Computed values

## bare monoclinic HfO2(001), Hf atom (bonded to 4 N, and to 2 O of the surface) of intact adsorbed Hf(NMe2)4, coverage 0.95 per nm²
PBEsol ΔSCF on r²SCAN+rVV10 geometries results
remark: its lab check passed, but had no case like this; the surface is metastable, as it has a lower form; partly dissociated, with a bond stretched by over 18%; includes a rearrangement of the slab; its calibration, in a metal, may not carry over; less sure for a transition metal in a compound
Hf 4f7/2 BE (vs. E$_{vac}$ of the adsorbate-free surface, one-point calibration to experiment): 20.76 eV